With r²SCAN+U+rVV10, we obtain for Fr3Fe2Cl8 [C2/m] a N(EF) including spin-orbit coupling of 0.77 per eV per atom.
Calculations on Al5BaCuNi [#44] with r²SCAN yield a perceptual lightness L* of 80, a CIELAB a* of -1, a yellowness (b*) of -1 and a C*ab of 1.